formula & space group & case & functional & remark & result \\
\hline
LiCdPTe$_{4}$ & I$\bar{4}$ & - & DFT-r2SCAN & - & low-frequency dielectric constant 10 \\
TlSbCl6 & C2/m & - & DFT-r2SCAN & - & VRH shear modulus G 3.30 GPa; VRH-averaged elastic modulus E 8.85 GPa; Poisson's ratio from the Hill-averaged bulk and shear moduli 0.342; speed of sound (longitudinal, polycrystalline) 1.970 km s⁻¹; speed of sound (shear waves, polycrystal) 0.966 km s⁻¹ \\
BeAg₂GeTe₃Se & P1, No. 1 & (001) biaxial strain, ε = +1.5% & DFT-HSE06 & - & longest Ag–neighbour distance in the first coordination sphere 2.849 Å; relative change in the (001) interplanar spacing -1.980 % \\
InGa3SbAs3 & Amm2 & at 1 GPa & SevenNet-l3i5 (machine-learned potential) & without LO-TO splitting & ω$_{max}$(Γ) 219 cm-1 \\